DFT results

Within PBE0-D3(BJ)/SMD//B3LYP-D4, the aqueous reaction H2O2 + Zr(OH)3(OZrF2(OH)) → ZrF2(OH)(OOH) + Zr(OH)4 (undissociated molecules at 1 mol/L in pure water, no explicit solvent) (remark: checked against only a few measurements) is found to have a change in Gibbs energy on reaction at 25 °C of 8.6 kJ/mol.

the formation of Si(OH)3(ONH2) and H2 from NH2OH and SiH(OH)3 in aqueous solution (in pure water, 1 M undissociated molecules, continuum solvation only) was studied in r2SCAN-D4/SMD//B3LYP-D4 (remark: checked against only a few measurements), where its change in Gibbs energy on reaction at 25 °C equals -81.6 kJ/mol.

Within r2SCAN-D4/SMD//B3LYP-D4, the formation of Si(CH3)3(NH2) and SiF4 from Si(CH3)3(NHSiF3) and HF in aqueous solution (in pure water, 1 M undissociated molecules, continuum solvation only) (remark: checked against only a few measurements; the continuum hydrates HF too weakly) is found to have a change in Gibbs energy on reaction at 25 °C of -36.9 kJ/mol.

H3PO4 + AlCl2(NH2)(H2O) → NH3 + P(O)(OH)2(OAlCl2(H2O)) in aqueous solution (in pure water, 1 M undissociated molecules, continuum solvation only) was studied in ωB97M-V/C-PCM//B3LYP-D4 (remark: checked against only a few measurements), where its change in Gibbs energy on reaction at 25 °C equals 1.8 kJ/mol.